First-principles data

At the DFT (PBEsol) level, Ti2CoP in Amm2 shows a Poisson's ratio (Voigt–Reuss–Hill average) of 0.324, a longitudinal wave speed cL in a polycrystal of 6.932 km/s, a transverse acoustic velocity vT in polycrystalline form of 3.535 km/s and a Debye characteristic temperature from elastic data of 496.4 K.